DFT results

the homogeneous gas-phase protolytic reaction between MoF₅I and HI producing MoF₄I₂ and HF was studied in ωB97X-D3(BJ), where its length of the reacting Mo–F bond in the first reactant equals 1.84 Å, its MBO of the reacting Mo–F bond in reactant 1 equals 0.91, its Hirshfeld stockholder charge of the first reactant's molybdenum atom equals 1.00 e, its r(H-I) for the reacting bond of reactant 2 equals 1.61 Å and its H-I Mayer BO (reacting bond, reactant 2) equals 0.99.
the gas-phase formation of MoO₂(SiCl₃)F and SiCl₃F from MoO₂F₂ and Si₂Cl₆ by silylation was studied in ωB97X-D3(BJ), where its length of the reacting Mo–F bond in the first reactant equals 1.84 Å, its MBO of the reacting Mo–F bond in reactant 1 equals 0.82, its Hirshfeld stockholder charge of the first reactant's molybdenum atom equals 1.10 e, its reactive silicon–silicon bond length in the second reactant equals 2.31 Å, its Mayer bond order of the reacting Si–Si bond in the second reactant equals 0.90 and its Hirshfeld atomic charge of Si at the reaction center in reactant 2 equals 0.24 e.
Within ωB97X-D3(BJ), the reactant-side complex (gas-phase protolysis, Mo(NH₂)₂F₄ + NH₃ → Mo(NH₂)₃F₃ + HF) (singlet) is found to have a Mo–F separation for the bond that undergoes scission in the reaction of 1.94 Å, a Mayer bond order for the molybdenum–fluorine bond that undergoes cleavage in the reaction of 0.75, a H–N separation for the bond that undergoes scission in the reaction of 1.01 Å, a Mayer bond order for the hydrogen–nitrogen bond that undergoes cleavage in the reaction of 0.96, a d(Mo–N) for the bond formed by the reaction of 2.29 Å and a Mo-N MBO (bond formed on reaction) of 0.51.